First-principles data

Within DFT (PBEsol), the band of the bend of OH bonded to Hf and Si (mixed with the Si-O stretch of OH bonded to Si; one mode per cell) at the reacting site after the step O-Hf(OMe)3* → O-HfH(OMe)2* + H2C=O (earlier: Hf(OMe)4 monomer binds at O-H and loses OMe as MeOH) on α-cristobalite SiO2(101) with 4.9 single silanols per nm² (1.6 nm² cell) (remark: not checked against measurements; another conformer than in r2SCAN+rVV10; the product may have lower forms) is found to have an IR intensity per cell with the field normal to the surface of 68 km/mol.